Crystal & Symmetry & Theory & ΔHf [eV atom⁻¹] \\
\hline
RuNbO5 & P21/c & HSE06+D3 & -1.71 \\